DFT results

amorphous InGaZnO4 of low density (4.75 g/cm³), Zn atom (bonded to 4 O at 1.90 to 2.22 Å), defect-free, quenched sample 5 by HSE06 on r²SCAN geometries (remark: such values missed their lab check; a learned potential made the glass; the sign means little, as η is near 1) → quadrupole coupling C_Q of ⁶⁷Zn -23.4 MHz